monoclinic Au3Cu2Ag (C2/m, monoclinic) | MS1 | mean density of states in a window of roughly ±0.4 eV centred on EF: 0.264 states/eV per atom
NbTe (P-6m2) | HSE12 | mean density of states in a window of roughly ±0.4 eV centred on EF: 0.496 states/eV per atom
orthorhombic silver aluminum ditelluride (AgAlTe2) (Pmn21, orthorhombic) | DFT (PBEsol) | mean density of states in a window of roughly ±0.4 eV centred on EF: 0.066 states/eV per atom
rhombohedral In5B2Sb3As4 (R3m, rhombohedral) | DFT (LDA) | mean density of states in a window of roughly ±0.4 eV centred on EF: 0.103 states/eV per atom